Calculated properties

H-occupied O vacancy in amorphous In-Sc oxide with In:Sc = 5:1; HSE (remark: a learned potential made the glass; not checked against measurements; in r2SCAN it would probably ionise first at some sites); σ(Em,min) over sites, metal-bound H → OH, q = +1: 0.30 eV
V/N co-substituted polar orthorhombic ZrO₂, V at 3.12% of the cation sublattice and N at 1.56% of the anion sublattice, fully relaxed, one Zr₃₁VO₆₃N SQS, lowest unconstrained polarization switching pathway found for 32 f.u.; GGA-PBEsol (remark: not checked against measurements); transition-state energy for polarization switching, relative to the initial polar state: 30.0 meV per formula unit
free-standing (001) slab of monoclinic (P21/c) Hf₀.₅Zr₀.₅O₂ with 6 cation layers, Hf and Zr in alternate planes, 2×1 cell, bare, doped with 1 Ta for Hf and 1 N for O per 53 Å² cell, dopants in the middle layers; r2SCAN+rVV10 (remark: not checked against measurements; its sign can depend on which middle layer the dopants took); vacuum-level shift on doping at the face where the level was initially higher minus that at the face where it was initially lower: 0.21 eV
α-quartz GeO₂, B-for-Ge substitution, charge -1, C2 symmetry, local vibrational mode: the 2nd highest of 4, in a phonon gap; r²SCAN; proportion of the vibrational mode's kinetic energy localised on the boron of the defect: 0.38; fractional contribution to the kinetic energy of the mode from one oxygen atom located 1.47 Å from the defect boron: 0.13; fractional contribution to the kinetic energy of the mode from one oxygen atom located 1.48 Å from the defect boron: 0.13; proportion of the vibrational mode's kinetic energy carried by an O neighbour 1.49 Å away from the B of the defect (greater share of 2 such neighbours): 0.10; fraction of the mode's kinetic energy on an O atom 1.49 Å from the defect's B (smaller fraction of 2 such atoms): 0.09; angle between the c axis and the displacement of the defect B atom: 14 °
Sn₄Ni₃ (C2/m, monoclinic), Ni₃Sn₄-type structure, b < c < a setting, β = 105°, uniaxial tension along [001], all other stress components relaxed; RPBE (remark: the same calculation in r2SCAN missed its lab check); ideal tensile strength σ_ideal at the first Cauchy stress maximum: 5.36 GPa
rhombohedral perovskite AlLaO₃, vanadium-for-Al substitution, total magnetic moment 0 μB for q = +2 and 1 μB for q = +1; HSE (remark: such values missed their lab check); spectral width of the emission at T = 0 K (h⁺ capture, initial q = +1): 0.53 eV
Hf(HN(CH3)2)(N(CH3)2)(NH2)Cp adsorbed on Hf/N-terminated HfN(100); rev-vdW-DF2 (remark: some starts fell apart, so it may be short-lived); longest Hf–C bond in the adsorbed species: 2.33 Å; length of the longest C-C bond within the adsorbed species: 1.58 Å
AlInP₂ (P4̄m2, tetragonal), Mg-for-In substitution, best-case growth conditions for incorporation, μ_Mg = -1.25 eV and μ_In = -0.57 eV with the elemental standard states as zero; r2SCAN with HSE06 band edges (remark: not checked against measurements); defect formation energy of the +1 charge state for EF at the valence band edge: 1.82 eV; defect formation energy of the 0 charge state for EF at the valence band edge: 1.39 eV; defect formation energy of the -1 charge state for EF at the valence band edge: 1.46 eV; formation energy (EF = Eg/2): 0.32 eV
B3 AlAs, O-for-As substitution, total magnetic moment 1 μB for q = 0 and 0 μB for q = -1; r²SCAN (remark: one vibration describes it poorly; from an extrapolated curve; such barriers missed their lab check, and real ones can be far lower); hole capture barrier Eb (classical, CCD, initial charge state q = -1): 0.14 eV
polar orthorhombic (Pca21) HfO₂ with In on 6.25% of the cation sites and compensating vacancies on 1.56% of the O sites, on a (111) polar-phase template at +2% epitaxial strain, in its own energetically favored orientation, one Hf₃₀In₂O₆₃ quasirandom configuration; r2SCAN+rVV10 (remark: not checked against measurements); relative energy with respect to the ferroelectric Pca2_1 film: 0.0 meV per formula unit
bare W(110), surface W atom (bonded to 10 W, and to Mo of the adsorbate; level with the adsorbate-free surface's top heavy atom) beside reacted Mo(NtBu)2(NMe2)2 (split into C10H24MoN3 (on W) and C2H6N (on W)), coverage 0.67 per nm²; r2SCAN ΔSCF on r2SCAN+rVV10 geometries (remark: its lab check passed, but had no case like this; other products may be lower); BE(W 4f7/2) relative to the Fermi edge with single-line experimental calibration: 31.06 eV; ΔBE(W 4f7/2) vs. the substrate peak: -0.33 eV; initial-state contribution to the W 4f7/2 core-level shift relative to the substrate peak: -0.28 eV; final-state contribution to the W 4f7/2 core-level shift relative to the substrate peak: -0.05 eV
amorphous Al₂O₃ capacitor with TiN(001) electrodes and 5.2 excess O atoms per nm², N atom (bonded to 6 Ti at 2.10 to 2.15 Å; 3.0 Å from the defect's centre; 2.2 Å into the electrode from the electrode's other outer plane) at an N vacancy (4.3 Å into the electrode from the electrode's outer plane) in a stack; PBEsol ΔSCF on r2SCAN geometries (remark: atoms' shifts narrowly missed their lab check; one small model of the interface; the stack has a lower, rebuilt form); N 1s XPS peak position in binding energy (EF = 0, calibrated to one measured peak): 397.35 eV; N 1s XPS peak shift on the binding-energy scale, measured from the mean position inside the defect-free electrode: -0.15 eV; initial-state N 1s CLS vs. the mean electrode-interior line without the defect: -0.13 eV; final-state shift ΔE_final(N 1s) from the defect-free electrode-interior average: -0.02 eV
reaction Rh(acac)(cod)* → Rh(acac)* + cod* on Rh(211) precovered with 7.9 O per nm², 1.78 nm² cell, acac: acetylacetonate, cod: 1,5-cyclooctadiene; harmonic transition-state theory on RPBE//rev-vdW-DF2 (remark: the surface itself rearranges; DFT didn't follow the whole path; may be too fast, as any rise to the separated fragments isn't counted; the reactant is unbound in this method, so this means little); lg(k_fwd/s⁻¹) at 200 °C: -1.2; lg(k_fwd/s⁻¹) at 300 °C: 1.5; lg(k_fwd/s⁻¹) at 400 °C: 3.3
the reaction SiH3CH3* → SiH2CH3* + H* on Si-terminated IrSi(011) (axes b < a < c) precovered with 2.5 CH2CHCH2 per nm², 1.57 nm² cell; RPBE//rev-vdW-DF2; reverse activation barrier from the separately adsorbed products: 2.06 eV
zinc-blende GaAs (F4̄3m, cubic), W-for-Ga substitution, charge +1, spin 1, about Td symmetry, nucleus: Ga with 4 As at 2.45 to 2.49 Å, 4.04 Å from the atom with the most spin, mean of 12 alike; PBEsol on HSE06 geometries (remark: the isotropic part lacks core polarization); gallium-69 contact hyperfine constant: 62.9 MHz; dipolar hyperfine coupling T(⁶⁹Ga) (A∥ = A_iso + 2T): 3.16 MHz
amorphous indium gallium zinc oxide with an atomic ratio of In:Ga:Zn = 1:3:6, O atom (bonded to 1 Ga and 3 Zn; 2.99 Å from the defect) at interstitial H (charge -1; as a hydroxyl; nearest metals Zn at 2.3 Å, Zn at 2.5 Å, Ga at 2.6 Å, Ga at 2.6 Å and Zn at 2.7 Å); LAK on r2SCAN geometries (remark: such values missed their lab check; a learned potential made the glass; it may ionize in a larger cell; metals trap two of the electrons, and in HSE06 such forms are almost never as stable as charge +1); ¹⁷O NMR quadrupolar coupling parameter C_Q: 2.49 MHz
CuAu-ordered GaAlAs2 (P-4m2), interstitial B, an ordered alloy; r²SCAN (remark: the spin is unsure; a lower state may be missing); number of unpaired electrons per defect of charge +1: 0.0; number of unpaired electrons per defect of charge 0: 1; number of unpaired electrons per defect of charge -1: 0.0; B site-projected magnetic moment inside the PAW augmentation sphere, defect charge 0: 0.19 μB
Si₂H₆* dissociation to 2 SiH₃* on NbSi₂(101̄2) (Si-terminated) with a preadsorbed N(CH₃)₂ coverage of 3.9 nm⁻², cell cross-section 1.53 nm^2; r2SCAN+rVV10//rev-vdW-DF2 (remark: the same calculation in rev-vdW-DF2 missed its lab check on clean surfaces' barriers; the layer rearranges into a higher form than its reference, and a lower one may exist; an earlier saddle may be higher; the clean surface's value is doubtful; the top lies below the separated reactants or products); ΔETS relative to the clean surface (gas-phase reference for both): 0.36 eV
W-on-Hf substitution near the interface between an amorphous HfO₂ overlayer and a WSe₂ monolayer, 5.9 Å into the amorphous HfO2 from interface 1, at a site bonded to 7 O, Fermi level at the VBM of monolayer WSe2, against bcc W and hcp Hf; HSE06+D3(BJ) (remark: one site in one model; not converged with the cell's size; a hybrid's energy for a metal is a doubtful reference; not checked against measurements); formation energy of the -1 charge state: 8.88 eV
crystalline silicon (Fd-3m) doped to 1.5×10²¹ cm⁻³ with substitutional beryllium (3.12 atomic percent), non-SOC calculation, ordered array of neutral impurities, host at its undoped r2SCAN lattice constants; HSE06 on r2SCAN geometries (remark: not checked against measurements); E_VBM − EF (pristine host, rigid bands, equal hole concentration): 0.602 eV; g(EF) of the undoped host in the rigid-band model at equal hole concentration: 8.6e+21 per eV per cm³
one extra Ni atom in phosphosilicate glass whose P:Si atomic ratio is 1:8, q = +2, EF = Eg/2 above the VBM, average of the lowest-energy sites of all cells; HSE06 on r2SCAN geometries (remark: not checked against measurements; the glass is a bond-switching model); solution energy with a gas-phase Ni atom as reference: -1.33 eV
Pt (Fm3̄m, cubic), (311) cleavage; r²SCAN (remark: this method missed its lab check; a lower, probably false magnetic state was set aside; leaves out plastic flow and lattice trapping); minimum Griffith mode-I fracture toughness over crack-front directions: 0.79 MPa m^0.5; maximum Griffith mode-I fracture toughness over crack-front directions: 0.80 MPa m^0.5
a-SiO₂ (normal density, bond-switching model), reaction Si-O + H2 → Si-H + H-O of one molecule with one Si-O bond, a single 1.64 Å bond, picked for its low product energy, between the attacked Si (bound to 4 O) and the leaving O (bound to 2 Si, bond angle 143°); transition-state theory on r2SCAN+rVV10 (remark: not checked against measurements; the glass is a bond-switching model; may be several orders of magnitude too high; no tunnelling or back reaction); common logarithm of the rate constant in s⁻¹ at T = 25 °C, given a molecule neighboring the bond: -28.2; log10 of the number of reactions per bond per second at 25 °C when equilibrated with the gas at 1 bar: -29.6
additional gold atom in the amorphous Ru₇₂B₂₈ matrix, relaxed from the largest voids, site-averaged; PBEsol on r2SCAN geometries (remark: not checked against measurements; a learned potential made the glass; some hops end in hardly any well); solution energy at the easiest hop's saddle against bulk Au: 4.34 eV
Sb atom on the Si site of a Si dangling bond backed by three N, near the interface of Si₃N₄ on the polar faces of GaN, N-face (0001̄) GaN/a-Si₃N₄ interface 2, 5.1 Å into the Si₃N₄; r²SCAN (remark: one site in one model; shallow levels aren't counted; the carrier is trapped on other atoms nearby); energetically favoured charge state with EF at the top of the GaN valence band: 1 e; stable defect charge state at EF = EC of GaN: -1 e
isolated Pd adatom on the bare RuAl(110) surface; r2SCAN+rVV10 (remark: this method missed its lab check on metal adatoms; the slab's magnetism may be an artefact); Eb of the adatom relative to the free atom (negative = bound): -4.305 eV
monoclinic HfO₂(1̄11), initially bare, with O replaced by 2 F at 3.1 per nm², recoil ejection of Hf from the surface, surface-normal outward recoil, Hf with 4 Hf-O / 3 Hf-F bonds to the surface, 1.78 Å below the topmost atom, lateral cell 1.31 nm², 0 K; r2SCAN molecular dynamics (remark: not checked against measurements; may be off, as the trajectory didn't conserve energy well; it passes close to another atom); threshold recoil energy for ejection of Hf as HfF₂O: 23.1 eV
bare (101̄0) surface of GaN, ordered monolayer of the carboxylic acid C5H10O2 (R-COOH → RCOO* + H*, R = butyl, H* on a surface anion), 1-molecule cell, 3.04 molecules/nm²; r2SCAN+rVV10 on rev-vdW-DF2 geometries (remark: this kind of calculation missed its lab check; such changes were mostly too negative); coating-induced vacuum level shift without band bending: -1.34 eV
SiH₂Cl₂* → SiHCl₂* + H* on O-precovered, Si-terminated Mo₃Si(110) (17.0 O/nm²), cell cross-section 1.35 nm^2; r2SCAN+rVV10//rev-vdW-DF2 (remark: the same calculation in rev-vdW-DF2 missed its lab check on clean surfaces' barriers; the surface itself rearranges; the layer rearranges into a lower form than its reference; it may split as it lands; the layer has a lower arrangement that the search missed; the barrier may be too high, as the path starts above the reactants' lowest state; counts from the reactant's rearranged layer; the top may be too high, as its layer is in a higher form than the reactant's; the search may have missed a lower arrangement of the layer; may include a further rebuilding of the surface); activation energy from the adsorbed reactant: 6.43 eV
gaseous SnO, name: tin monoxide; binary-encounter-Bethe (BEB) theory on G0W0 levels//ωB97X-D3(BJ) (remark: not checked against measurements); total EI cross section (12 eV): 0.628 Å²; total EI cross section (15 eV): 1.59 Å²; total EI cross section (20 eV): 3.05 Å²; total EI cross section (30 eV): 4.76 Å²; total EI cross section (50 eV): 5.98 Å²; total EI cross section (70 eV): 6.14 Å²
gas-phase dissociation SiEt3Cl → SiEt3 + Cl; CCSD(T)//ωB97X-D3(BJ) (remark: not checked against measurements); bond dissociation energy (BDE) at 0 K: 5.06 eV
NaCl-type MgO with 4 B on Mg sites and 2 vacant Mg sites in 16 formula units, lowest-energy config. found, stress = 0, SG Cm, pseudocubic a ≤ b ≤ c; GGA-PBEsol (remark: the same calculation in PBEsol on the r2SCAN+rVV10 structure missed its lab check; the rock-salt cell is partly reconstructed); ε∞ along a: 2.84; ion-clamped dielectric constant along b: 2.84; high-frequency dielectric constant along c: 2.87